Simulation summary

We ran PBE+D3(BJ) on Hf2SSeTe2 (Cm, No. 8) and found that its formation energy is -1.1 eV/atom.
When RuTa2W (P4/mmm, No. 123) is calculated with MACE-MPA-0 (machine-learned potential), the formation energy is -0.3 eV/atom.
We ran PBEsol on Cd3Th (P6_3/mmc, No. 194) and found that its formation energy is -0.2 eV/atom.
When HgMgTe3Zn (Imm2, No. 44) is calculated with PBEsol, the formation energy is -0.4 eV/atom.
When a 2D sheet of HfS4Sn (C2/m, No. 12) (1 layer) is calculated with PBEsol (remark: doubtful: it includes the strain energy of another functional's geometry), the formation energy is -0.9 eV/atom.
When RbC8 (Fddd) is measured, the formation enthalpy is -11.6 kcal/mol, or -0.0559 eV/atom (298 K). When RbC8 (P6/mmm) is calculated with PW91 (remark: doubtful: it includes the strain energy of another functional's geometry), the formation energy is 0.0 eV/atom.
In the lab, GaN (P63mc) shows a formation enthalpy of -160 kJ/mol. We ran PBEsol on GaN (gallium(III) nitride) and found that its formation energy is -0.6 eV/atom.
We ran vdW-DF-cx on ordered Ga1.5Al0.5O3 (R3, No. 146) (remark: doubtful: it includes the strain energy of another functional's geometry) and found that its formation energy is -2.3 eV/atom.
When Sn3Ge5 (P-43m) is calculated with LDA, the formation energy is 0.1 eV/atom.
When Ge2O8SiSn (P2, No. 3) is calculated with LAK (remark: doubtful: it includes the strain energy of another functional's geometry), the formation energy is -2.0 eV/atom.
When LaLuO8Ta2 (P2, No. 3) is calculated with BLYP, the formation energy is -3.5 eV/atom.
We ran optB88-vdW on AuNa2Sb (Cmcm, No. 63) and found that its formation energy is -0.5 eV/atom.
We ran MACE-MPA-0 (machine-learned potential) on a sheet of In4Te2SeS and found that its formation energy is -0.4 eV/atom.
We ran MACE-MPA-0 (machine-learned potential) on a 2D sheet of NbS2Se2Sn (Cm, No. 8) (1 layer) (remark: doubtful: it includes the strain energy of another functional's geometry) and found that its formation energy is -0.6 eV/atom.
We ran r²SCAN on Cd2S3Se2Zn3 (Cm, No. 8) and found that its formation energy is -0.9 eV/atom.
We ran SevenNet-l3i5 (machine-learned potential) on GaAl3O6 (R3) and found that its formation energy is -2.7 eV/atom.